DFT results

r²SCAN on HSE06 geometries gives the B_i defect in Si (charge 0, spin 1/2, about Cs symmetry, nucleus: Si with 4 Si at 2.35 to 2.36 Å, 5.61 Å from the atom with the most spin, mean of 2 alike) (remark: this charge is never the stable one; the isotropic part lacks core polarization) an isotropic ²⁹Si hyperfine coupling a of -24.3 MHz and an axial ²⁹Si hyperfine coupling b (A∥ = a + 2b) of -2.33 MHz.